Calculated properties

According to r²SCAN, trigonal Tb2TeO6 (space group P-31m) (remark: 4f moments left out) has a net spin moment of 0.00 Bohr magnetons per atom.

At the r²SCAN level, orthorhombic Gd3Cu4Ge4 (space group Immm) (remark: the magnetic order is undecided) shows a net spin moment of 0.00 Bohr magnetons per atom.